InGaSSe in #8, freestanding sheet, 1-layer slab; vdW-DF2; computed band gap 1.84 eV
Au3MgZn2 in #164; DFT (PBEsol); computed band gap 0.00 eV